At the HSE06 level, gallium on the silicon site (5-fold site) in YIrSi3 in I4mm (on 1 of 15 sublattice sites) shows a substitution energy E_sub of 0.3 eV.